Computed values

With PET-OMat-S (machine-learned potential), we obtain for Sn2Ge3Si3 (Pm) (remark: without LO-TO splitting) a highest optical phonon frequency at Γ of 404 cm^-1.
Calculations on GeInSb3Te7 (P3m1) with rev-vdW-DF2 yield an average DOS within approximately ±0.4 eV of the Fermi level of 0.207 states/eV per atom.
With PBEsol, we obtain for Cd2ZnMgO4 (Cmc2_1) a calculated E_gap of 0.54 eV.
Calculations on MoTaN2 (P4/mmm) (on the lattice of TaNbN2) with TPSS yield an average DOS within approximately ±0.2 eV of the Fermi level of 0.586 states/eV per atom and a max. atomic spin moment ms of 0.000 μB.
With SevenNet-l3i5 (machine-learned potential), we obtain for Al2Hf5C3 (R-3m) a GH of 73.51 GPa, a VRH Young's modulus of 187.9 GPa, an elastic stiffness constant C11 of 254.3 GPa, an elastic stiffness constant C12 of 100.6 GPa, an elastic stiffness constant C13 of 90.62 GPa and an elastic stiffness constant C33 of 208.1 GPa.
Calculations on MoTi3N2 (Imm2) (-1% biaxial strain in the (001) plane) with PBE yield an average DOS within approximately ±0.2 eV of the Fermi level of 0.680 states/eV per atom, an elastic strain energy of 3.355 meV per atom and a mean in-plane normal stress in the tension-positive convention of -4.524 GPa.
Calculations on W2SSe3 (P3m1) with vdW-DF-C09 yield a hole effective mass (harmonic mean over directions) of 0.786 m₀.
With LDA, we obtain for ScIn2P2Bi (P-6m2) a V/N of 28.4 Å^3/atom.
With LDA, we obtain for Hf3ZrO8 (C2/m) (at 6 GPa) a lattice constant a of 9.481 Å, a unit-cell edge length b of 6.354 Å, a lattice parameter c of 4.741 Å, a density of 8.775 g/cm^3, a mean distance to the closest neighbouring atom of 2.044 Å and an average distance from the Hf site to its 6 nearest neighbors of 2.048 Å.
With PET-OMAD-S (machine-learned potential), we obtain for PbHgSSe (P3m1) (remark: without LO-TO splitting) a highest optical phonon frequency at Γ of 240 cm^-1.
With PBEsol, we obtain for TiTaCo2Al8 (Imm2) (+3% biaxial strain in the (001) plane) an average DOS within approximately ±0.4 eV of the Fermi level of 0.719 states/eV per atom, a spin polarisation near the Fermi level of 0.51 %, a max. atomic spin moment ms of 0.108 μB, an elastic strain energy of 17.18 meV per atom and a mean in-plane normal stress in the tension-positive convention of 6.102 GPa.
With rev-vdW-DF2, we obtain for Ga2SbCl (P-6m2) a lattice constant a of 3.656 Å, a lattice parameter c of 19.64 Å, a density of 4.333 g/cm^3 and a mean distance to the closest neighbouring atom of 2.619 Å.
With PBEsol, we obtain for half-Heusler MgAuSn (F-43m) (at 6 GPa) an average DOS within approximately ±0.2 eV of the Fermi level of 0.322 states/eV per atom and an avg. Fermi velocity vF of 10.54 10⁵ m/s.
With PBEsol, we obtain for Ga2InN3 (I-4m2) (-1% uniaxial strain along [001]) an effective mass of electrons of 0.09 m₀.
Calculations on a sheet of AsSbSeTe2 with PBEsol yield a calculated Eg^dir of 0.874 eV.
Calculations on ZrSi7C8 (P3m1) with WC yield an effective mass of electrons of 1.02 m₀.
With SCAN, we obtain for MoHfSi2 (Pmm2) a V/N of 15.8 Å^3/atom.
Calculations on GeSi3 (P3m1) (-3% biaxial strain in the (0001) plane) with PBE (remark: doubtful: the gap is so narrow that the bands may be inverted) yield a hole effective mass (harmonic mean over directions) of 0.214 m₀.
With PBE+U, we obtain for LiSbVO4 (P4_322) a magnetization M of 0.14 μB per atom.
Calculations on tetragonal perovskite lead titanate (-2.4% biaxial strain in the (110) plane) with vdW-DF-cx yield a calculated E_gap of 1.79 eV.
Calculations on TiHf2Se4Te2 (P3m1) (+0.8% biaxial strain in the (0001) plane) with rev-vdW-DF2 yield an elastic strain energy of 0.961 meV per atom and a mean in-plane normal stress in the tension-positive convention of 0.871 GPa.
Calculations on HgPb2SeTe2 (I4mm) with r2SCAN+rVV10 (remark: doubtful: it includes the strain energy of another functional's geometry) yield a formation energy per atom of -0.36 eV per atom.
With r2SCAN, we obtain for Ga3Zr (Pm-3m) (remark: doubtful) a lowest zone-center optical phonon frequency (negative if imaginary) of 98.94 cm^-1.
With PBE, we obtain for SrBaNI (R3m) a calculated Eg^dir of 1.648 eV.